Computed values

r²SCAN gives Sc3Pd2Au4 (space group I4/mmm, No. 139) a formation energy of -0.9 eV per atom.